Hf7N8 [P-1], O in dilute solid solution by r²SCAN -> heat of solution of O on N's site -3.67 eV, heat of solution of O on N's site at saturation 1.04 eV, change of volume by one atom of O on N's site 0.0 Å³
NiMg3O4 [Pm-3m], (100) facet by r2SCAN+U -> surface energy 1.12 J/m²
Ca2Ba6As2Te5 [R-3m] by HSE -> calculated band gap 2.17 eV
Lu4Na2Si8PN17 [Cm] by r²SCAN -> density 5.47 g/cm³, energy above competing phases 29 meV/atom, cohesive energy 5.82 eV/atom